First-principles data

SrBe3O4 in No. 190 / a fit to the RPA's screening (on r²SCAN's bands) / inverse range of the screening: 1.43 Å⁻¹
wolframite InTaO4 / a fit to the RPA's screening (on r²SCAN's bands) / inverse range of the screening: 1.43 Å⁻¹
Cs2GeTe3O12 in No. 166 / a fit to the RPA's screening (on r²SCAN's bands) / inverse range of the screening: 1.38 Å⁻¹
Cd2SnSiP4 in I-4 / a fit to the RPA's screening (on r²SCAN's bands) / inverse range of the screening: 1.22 Å⁻¹
InGeTe3 in No. 162 / a fit to the RPA's screening (on r²SCAN's bands) / inverse range of the screening: 1.14 Å⁻¹
HfO2 in No. 60 / a fit to the RPA's screening (on r²SCAN's bands) / inverse range of the screening: 1.47 Å⁻¹
Bi2Mg4O9 in No. 165 / a fit to the RPA's screening (on r²SCAN's bands) / inverse range of the screening: 1.37 Å⁻¹
Zn4TeSe3 in No. 25 / a fit to the RPA's screening (on r²SCAN's bands) / inverse range of the screening: 1.21 Å⁻¹
LaSBr in No. 61 / a fit to the RPA's screening (on r²SCAN's bands) / inverse range of the screening: 1.23 Å⁻¹
ZnBeSe2 in I-42d / a fit to the RPA's screening (on r²SCAN's bands) / inverse range of the screening: 1.24 Å⁻¹
Sr3Ga4O9 in No. 2 / a fit to the RPA's screening (on r²SCAN's bands) / inverse range of the screening: 1.36 Å⁻¹
BaAg2SnS4 in I222 / a fit to the RPA's screening (on r²SCAN's bands) / inverse range of the screening: 1.25 Å⁻¹